Slack's formula on r2SCAN's elastic constants predicts that K2W3Mo3Se6 (space group P-6) has a phonon thermal conductivity at T = 300 K (Slack model) of 1.1 W/mK.